## CaCu2O3 (Pmmn)
r2SCAN meta-GGA results
net spin moment: 0.0 μB/atom

## corundum-type Ti2O3
r2SCAN+rVV10 results
volumetric mass density: 4.66 g/cm^3
decomposition energy ΔE_d (compound minus competing phases): 19 meV atom⁻¹
cohesive energy: 6.90 eV per atom
electronic density of states at the Fermi level N(E_F): 0.22 per eV per atom
measured: density = 4486 kg/m³ (corundum, calculated density), cohesive energy = 6.7 eV per atom (heat of atomization of crystalline solid)